{"compound": "Rh(EtCp)(cod) adsorbed on Rh(111) precovered with 5.7 NH per nm²", "system": "1.57 nm² cell, cod: 1,5-cyclooctadiene", "method": "rev-vdW-DF2", "remark": "this method missed its lab check on clean surfaces; it binds differently on the clean surface", "change in adsorption energy from the clean surface (positive if weaker) [eV]": 0.56}
{"compound": "MoOF4 adsorbed on Mo(110) precovered with 7.1 CH3 per nm²", "system": "1.12 nm² cell", "method": "optB88-vdW//rev-vdW-DF2", "remark": "the same calculation in rev-vdW-DF2 missed its lab check on clean surfaces; the layer rearranges into a higher form than its reference, and a lower one may exist; it may split as it lands", "change in adsorption energy from the clean surface (positive if weaker) [eV]": 1.81}
{"compound": "N2H4 on Ir(111) in the presence of preadsorbed acac (1.9 ligands/nm²)", "system": "1.61 nm² cell, acac: acetylacetonate", "method": "rev-vdW-DF2", "remark": "this method missed its lab check on clean surfaces; the clean surface's cell may differ in width", "change in adsorption energy from the clean surface (positive if weaker) [eV]": 0.13}
{"compound": "C2H5-precovered Ru(0001) (4.9 C2H5 per nm²) with adsorbed RuCl4", "system": "1.02 nm² cell", "method": "rev-vdW-DF2", "remark": "this method missed its lab check on clean surfaces; the layer rearranges into a higher form than its reference, and a lower one may exist; it may split as it lands; the layer has a lower arrangement that the search missed; the search may have missed a lower arrangement of the layer", "change in adsorption energy from the clean surface (positive if weaker) [eV]": 1.87}